yttrium oxide Y₂O₃ in Fddd, orthorhombic by r²SCAN → calculated density 4.62 g cm⁻³, energy relative to the most stable decomposition products 206 meV atom⁻¹, cohesive energy 7.02 eV/atom; vs lab value: Y2O3 (Ia-3): cohesive energy = 6.92 eV per atom; Y2O3 (cubic, Ia-3): density = 5.03 g/cm³ (X-ray density)
zinc blende MgSe in F4̄3m, cubic by r²SCAN → calculated density 3.26 g cm⁻³, energy relative to the most stable decomposition products 5 meV atom⁻¹, cohesive energy 3.59 eV/atom; vs lab value: MgSe (phase not stated): density = 4.21 g/cm³, cohesive energy = 662 kJ/mol, or 3.43 eV per atom (heats of formation)
Ca3 O1 S4 Ti1 in P1̄, triclinic by r²SCAN → cell volume per atom 21.1 Å³ per atom
lithium vanadium fluoride LiVF₃ in P6₃22, hexagonal by r²SCAN → calculated density 3.46 g cm⁻³, energy relative to the most stable decomposition products 132 meV atom⁻¹, cohesive energy 4.74 eV/atom